Calculated properties

Crystal, System, Method, Remark, Quadrupole coupling C_Q of ¹⁷O [MHz], Field-gradient asymmetry η
InGaZnO₄ with an amorphous structure, "O atom (bonded to 2 In and 1 Zn at 1.99 to 2.08 Å), defect-free, quenched sample 5", DFT (r2SCAN), such values missed their lab check; a learned potential made the glass, 3.18, 0.45